DFT results

* molybdenum nitride Mo3N2 (space group P6_3/mmc, hexagonal): r2SCAN, with independent particles optical constant k of the film at 365 nm 2.70, 365 nm refractive index (RI) of the film 3.90
* K2GeH3 (space group P3m1, trigonal): r²SCAN D_calc 1.44 g/cc, E_compound − E_competing phases 133 meV/atom, cohesive energy per atom 2.20 eV atom⁻¹, Fermi-level density of states 0.21 per eV per atom
* molybdenum technetium carbide MoTc6C (space group R-3, rhombohedral), spin-orbit: if heavy: isotropic Eliashberg theory in r2SCAN superconducting Tc within the isotropic approximation to Eliashberg theory 22.8 K
* cubic Ti3Sb, (321) facet: r²SCAN E_surf 1.63 J m-2